First-principles data

- RuAl(110) slab with one H atom substituted at the Al site 4.2 Å below its Al/Ru-terminated surface, H sits at the side of the vacancy, whose formation is included: rev-vdW-DF2 height of H above the clean surface's top atoms -4.93 Å, displacement of H from the lattice site 1.14 Å, distance from H to the nearest Ru 1.79 Å, distance from H to the nearest Al 2.10 Å, Bader charge of H -0.19 e, largest displacement of a host atom 0.11 Å
- interstitial H near the interface of SiO2 on Si(001) (model 2), 1.4 Å into the Si from interface 1, bonded to 2 Si at charge +1, bonded to 1 Si at charge -1: TASK (remark: one site in one model; includes a wider rearrangement of the stack; the same calculation in HSE06 missed its lab check) effective correlation energy U (charge 0) 0.49 eV
- Cu2O(s) [Pn-3m], etch reaction 1/2 Cu2O(s) + HCl(g) + 2 PMe3(g) → CuCl(PMe3)2(g) + 0.5 H2O(g): HSE06-D3(BJ)//r²SCAN+rVV10 (remark: only r2SCAN+rVV10 has a lab check's verdict) overall reaction energy per atom removed -1.59 eV
- α-cristobalite SiO2(101) with 4.9 NH2 per nm², etch step (*O)3SiF + HCl(g) → (*O)2SiClF + *OH (HCl breaking the Si-O back bond), 1.63 nm² cell: HSE06-D3(BJ)//r²SCAN+rVV10 with a CCSD(T) cluster correction (remark: not checked against measurements; the surface is metastable, as it has a lower form) reaction energy (from the separated reactants to the product) 0.80 eV